θ-Al2O3, complex formed by an O monovacancy and an Al monovacancy (VO–VAl), charge +2, spin 3/2, on the Al site with 4 O at a mean 1.77 Å and the O site with 3 Al at a mean 1.83 Å, about Cs symmetry, nucleus: Al with 6 O at 1.85 to 2.02 Å, 1.91 Å from the atom with the most spin, mean of 2 alike
functional: DD-PBE0 on HSE06 geometries
remark: the ground state is unsure
quadrupole coupling constant C_Q(²⁷Al): 3.55 MHz
Voronoi atomic spin population ρ: -0.006 electrons